Computed values

Crystal; Space group; Theory; Result
AuPd₂Se₃Te₃; R3; r2SCAN+rVV10; mean atomic volume 22.3 Å^3/atom
Ba₂BiO₆Rh; Fm-3m; DFT-r2SCAN; net magnetization 0.19 Bohr magnetons per atom